DFT results

1. bare Cu(111), reaction Hf(NMe2)4 → Hf(NMe2)3* + NMe2* (Hf(NMe2)4 = tetrakis(dimethylamido)hafnium) at a full inhibitor layer of ethanol (bound by EtOH → C2H5O* + ½ H2; 4.7 per nm²), 1.48 nm² cell, gas at 10 Pa: transition-state theory on r2SCAN+rVV10 (remark: not checked against measurements; a product has no bond to the surface, and might desorb; from a constrained structure, not a true saddle; includes a rearrangement of the surface; the inhibitors move aside, over an unknown barrier; the product can fall back, so it assumes a further step that takes 1 s; with estimated vibrations) log10 of the net turnover frequency in s⁻¹ at 150 °C, neglecting competing reactions -14.6, log10 of the net turnover frequency in s⁻¹ at 250 °C, neglecting competing reactions -12.9, log10 of the net turnover frequency in s⁻¹ at 350 °C, neglecting competing reactions -12.3
2. pristine Ru(0001), reaction C5H9O2* → C5H9O* + O* at a full inhibitor layer of pivalic acid (bound by tBuCOOH → C5H9O2* + ½ H2; 3.8 per nm²), surface cell area 1.57 nm²: transition-state theory on r2SCAN+rVV10 (remark: this method missed its lab check on layers' densities and losses; faster ways of decomposing weren't searched; the loss may only thin the layer; the product can fall back, so it assumes a further step that takes 1 s; the products may lie far above their lowest places) log10 of the net turnover frequency in s⁻¹ at 150 °C, neglecting competing reactions -5.3, log10 of the net turnover frequency in s⁻¹ at 250 °C, neglecting competing reactions -4.3, log10 of the net turnover frequency in s⁻¹ at 350 °C, neglecting competing reactions -3.6, log10 of the net turnover frequency in s⁻¹ at 450 °C, neglecting competing reactions -3.1
3. bare W(110), reaction Hf(NMe2)4 → C8H23HfN4* + H* (by C-H scission; Hf(NMe2)4 = tetrakis(dimethylamido)hafnium) at a full inhibitor layer of iodoethane (bound by EtI → C2H4* + I* + ½ H2; 2.7 per nm²), 1.48 nm² cell, gas at 10 Pa: transition-state theory on rev-vdW-DF2//r2SCAN+rVV10 (remark: not checked against measurements; assumes that the H is carried off; the inhibitors move aside, over an unknown barrier; with estimated vibrations) log10 of the net turnover frequency in s⁻¹ at 150 °C, neglecting competing reactions -12.5, log10 of the net turnover frequency in s⁻¹ at 250 °C, neglecting competing reactions -11.5, log10 of the net turnover frequency in s⁻¹ at 350 °C, neglecting competing reactions -10.7
4. methylated a-SiO2 representing SiOCH, with surface densities of 2.8 nm⁻² for Si-CH3 and 1.4 nm⁻² for OH, reaction O-H* + Ge2H6 → O-GeH2(GeH3)* + H2, 1.45 nm² periodic slab, gas held at 10 Pa: transition-state theory on optB88-vdW//r2SCAN+rVV10 (remark: r2SCAN+rVV10 missed its lab check on sticking probabilities; one patch of a glass that a learned potential made; the slab may have a lower form) log10 of the net turnover frequency in s⁻¹ at 150 °C, neglecting competing reactions -15.2, log10 of the net turnover frequency in s⁻¹ at 250 °C, neglecting competing reactions -12.3, log10 of the net turnover frequency in s⁻¹ at 350 °C, neglecting competing reactions -10.3, log10 of the net turnover frequency in s⁻¹ at 450 °C, neglecting competing reactions -8.8
5. a-Si3N4 with an areal density of 4.3 per nm² for NH2 and 4.3 per nm² for NH, reaction Mo(CO)6 → MoC6O6(NH2)* (in which the surface's Si-N bond parts, with what it took from the surface in brackets) at a full inhibitor layer of benzenethiol (bound by PhSH + NH2* → C6H5S* + NH3; 3.4 per nm²), less one molecule per cell,, 1.16 nm² periodic slab, gas held at 10 Pa: transition-state theory on optB88-vdW//r2SCAN+rVV10 (remark: not checked against measurements; its edge-sharing tetrahedra may be unusually reactive; one patch of a glass that a learned potential made; the product can fall back, so it assumes a further step that takes 1 s; the slab has a lower form; with estimated vibrations) log10 of the net turnover frequency in s⁻¹ at 150 °C, neglecting competing reactions -12.6, log10 of the net turnover frequency in s⁻¹ at 250 °C, neglecting competing reactions -10.3, log10 of the net turnover frequency in s⁻¹ at 350 °C, neglecting competing reactions -9.9
6. amorphous HfO2 with 6.7×10¹⁴ OH/cm², reaction toluidine → toluidine* (which only swaps a proton with the surface; toluidine = p-toluidine), 1.19 nm² periodic slab, gas held at 10 Pa: transition-state theory on rev-vdW-DF2//r2SCAN+rVV10 (remark: this method missed its lab check on sticking probabilities; one patch of a glass that a learned potential made; other bonds change too; the product can fall back, so it assumes a further step that takes 1 s; the step only swaps a proton, and leaves the molecule whole) log10 of the net turnover frequency in s⁻¹ at 150 °C, neglecting competing reactions -1.1, log10 of the net turnover frequency in s⁻¹ at 250 °C, neglecting competing reactions -3.1, log10 of the net turnover frequency in s⁻¹ at 350 °C, neglecting competing reactions -5.0, log10 of the net turnover frequency in s⁻¹ at 450 °C, neglecting competing reactions -6.3
7. amorphous Al2O3 with 7.2×10¹⁴ OH/cm², reaction [C4H10O3P]* + Mo(cht)(CO)3 → [C4H10O3P]Mo(cht)(CO)2* + CO (Mo(cht)(CO)3 = tricarbonyl(cycloheptatriene)molybdenum) at a full inhibitor layer of butylphosphonic acid (bound by BuPO3H2 + OH* → PC4H10O3* + H2O; 5.4 per nm²), 1.11 nm² periodic slab, gas held at 10 Pa: transition-state theory on optB88-vdW//r2SCAN+rVV10 (remark: not checked against measurements; a higher saddle may lie on the way; from a constrained structure, not a true saddle; one patch of a glass that a learned potential made; the reference layer relaxed to a lower form; the slab has a lower form; with estimated vibrations) log10 of the net turnover frequency in s⁻¹ at 150 °C, neglecting competing reactions -25.1, log10 of the net turnover frequency in s⁻¹ at 250 °C, neglecting competing reactions -20.7, log10 of the net turnover frequency in s⁻¹ at 350 °C, neglecting competing reactions -17.7
8. bare TiN(100), reaction Ru(tmm)(CO)3 → Ru(tmm)(CO)2* + CO* (Ru(tmm)(CO)3 = tricarbonyl(trimethylenemethane)ruthenium) at a full inhibitor layer of methanethiol (bound by MeSH → CH3S* + ½ H2; 6.2 per nm²), 1.78 nm² cell, gas at 10 Pa: transition-state theory on optB88-vdW//r2SCAN+rVV10 (remark: not checked against measurements; from a constrained structure, not a true saddle; the product can fall back, so it assumes a further step that takes 1 s; with estimated vibrations) log10 of the net turnover frequency in s⁻¹ at 150 °C, neglecting competing reactions -23.9, log10 of the net turnover frequency in s⁻¹ at 250 °C, neglecting competing reactions -21.9, log10 of the net turnover frequency in s⁻¹ at 350 °C, neglecting competing reactions -20.6
9. pristine Mo(110), reaction MoCp2H2 → C10H11Mo* + H* (by C-H scission; MoCp2H2 = bis(cyclopentadienyl)dihydridomolybdenum) at a full inhibitor layer of acetic acid (bound by AcOH → C2H3O* + O* + ½ H2; 3.9 per nm²), less one molecule per cell,, 1.54 nm² periodic slab, gas held at 10 Pa: transition-state theory on rev-vdW-DF2//r2SCAN+rVV10 (remark: not checked against measurements; a spectator ligand has slipped on or left its metal; no path to this product was searched; the inhibitors move aside, over an unknown barrier; with estimated vibrations) log10 of the net turnover frequency in s⁻¹ at 150 °C, neglecting competing reactions -5.1, log10 of the net turnover frequency in s⁻¹ at 250 °C, neglecting competing reactions -4.3, log10 of the net turnover frequency in s⁻¹ at 350 °C, neglecting competing reactions -3.7
10. pristine Pt(111), reaction Hf(NMe2)4 → C8H23HfN4* + H* (by C-H scission; Hf(NMe2)4 = tetrakis(dimethylamido)hafnium) at a full inhibitor layer of ethanol (bound by EtOH → C2H5O* + ½ H2; 4.2 per nm²), less one molecule per cell,, 1.67 nm² periodic slab, gas held at 10 Pa: transition-state theory on rev-vdW-DF2//r2SCAN+rVV10 (remark: not checked against measurements; assumes that the H is carried off; from a constrained structure, not a true saddle; with estimated vibrations) log10 of the net turnover frequency in s⁻¹ at 150 °C, neglecting competing reactions 4.1, log10 of the net turnover frequency in s⁻¹ at 250 °C, neglecting competing reactions 4.1, log10 of the net turnover frequency in s⁻¹ at 350 °C, neglecting competing reactions 4.0